Simulation summary

compound	case	theory	remark	result	measured
fcc Ag	-	DFT-r2SCAN	not checked against measurements	electron-phonon interaction constant lambda 0.140; λ<sub>tr</sub> 0.131; logarithmic mean phonon energy, ω<sub>log</sub> 12.1 meV	electron–phonon coupling constant 0.11 (tunnelling)
thermal ALD of CoAl on Al/Co-terminated CoAl(110) from Co(iPr-dad)2, then AlH(CH3)2	doses: 10 Pa for 2 s then 100 Pa for 10 s, with 5 s purges, iPr-dad: 1,4-diisopropyl-1,4-diazabutadiene	a mean-field microkinetic model on RPBE//rev-vdW-DF2 (worse than guessing on published processes)	this model missed its lab check; the model has no sink for the precursor's carbon, so any that stays limits growth; no growth of CoAl, with solid C favoured; that may be false, as this functional puts deposition too far uphill	net Al gain per ALD cycle at a substrate temperature of 400 °C 0.00 atoms/nm²; net Co gain per ALD cycle at a substrate temperature of 400 °C 0.00 atoms/nm²	-
melt-quenched amorphous InGaZnO<sub>4</sub> (quench rate 3 K/ps)	O atom (bonded to 2 In and 1 Ga; 3.40 Å from the defect) at an O vacancy holding one H (charge -1; as H on metal; the missing O was bonded to 2 Ga and 1 Zn; nearest metals Ga at 1.6 Å, Zn at 1.7 Å, Ga at 2.1 Å, Ga at 3.1 Å and Zn at 3.5 Å)	DFT-r2SCAN	not checked against measurements; a learned potential made the glass; it may ionize in a larger cell; metals trap two of the electrons, and in HSE06 such forms are almost never as stable as charge +1; without the cell's charged background, about 0.2 eV higher per unit of positive charge; with the core hole its sign may differ	initial-state ΔBE(O 1s) vs. the O mean in the defect-free film 0.04 eV; initial-state oxygen 1s core-electron binding energy minus that of the same atom without the defect -0.01 eV	-
an N dangling bond (backed by two Ga and one Al) near the interface of Si3N4 on the polar faces of Al0.25Ga0.75N	1.0 Å into the Al0.25Ga0.75N from interface 2, the N face, (000-1), of Al0.25Ga0.75N against Si3N4, total charge 0, reaction: N-H + H′2 → N-H′ + HH′	RPBE	one path at one site in one model; an end point may not be fully relaxed; more than one step, with one saddle converged; not checked against measurements	forward energy barrier 1.60 eV	-
amorphous In-Ga-Zn-O (In:Ga:Zn = 4:2:3)	O atom (bonded to 2 In and 1 Zn; to 2 In, 1 Ga and 1 Zn without the defect; 2.40 Å from the defect) at an O vacancy holding two H (charge 0; as two H on metals; the missing O was bonded to 2 In and 2 Ga; nearest metals Ga at 1.7 Å, Ga at 2.2 Å, In at 2.4 Å, In at 2.4 Å and Zn at 3.6 Å)	DFT-r2SCAN	such values missed their lab check; a learned potential made the glass	¹⁷O quadrupolar coupling constant C_Q 4.17 MHz; asymmetry parameter of the nuclear quadrupole interaction 0.60	-
gas-phase reaction MoH2Cp2 + HOSiH2OSiH2OH → MoH(OSiH2OSiH2OH)Cp2 + H2	second reactant: a molecular model of a pair of neighbouring silanols; surface modeled: silica	r2SCAN-D4//ωB97X-D3(BJ)	not checked against measurements; a proton relay through the neighboring OH wasn't searched, and can be far lower	activation enthalpy at 298 K relative to the separated reactants on the singlet surface 136.3 kJ mol⁻¹	-
Co(CO)3 adsorbed on Si-terminated CoSi2(111) precovered with 16.1 Si per nm²	1.12 nm² cell	RPBE//rev-vdW-DF2	the same calculation in rev-vdW-DF2 missed its lab check on clean surfaces; an adsorbed state may be short-lived	change in adsorption energy relative to the clean surface (positive = weaker binding) 0.69 eV	-
amorphous HfO2 with 6.7 OH per nm²	reaction Hf(NMe2)4 → HfC8H24N4(H)* (in which the surface's O-H bond parts, with what it took from the surface in brackets; Hf(NMe2)4 = tetrakis(dimethylamido)hafnium) at a full inhibitor layer of trichloro(propyl)silane (bound by Si(nPr)Cl3 + H* → SiC3H7Cl2* + HCl; 2.5 per nm²), less one molecule per cell,, 1.19 nm² cell	optB88-vdW//r2SCAN+rVV10	not checked against measurements; a product has no bond to the surface, and might desorb; one patch of a glass that a learned potential made	energy of the adsorbed products relative to the separated reactants -1.40 eV	-